Computed values

Within DFT-PBEsol, CuIrMn2 in C2/m, monoclinic (remark: doubtful: the average over energy may be far from the value at the Fermi level itself, and can even change the other way) is found to have a density of states within about 0.4 eV of the Fermi energy of 1.045 states/eV per atom.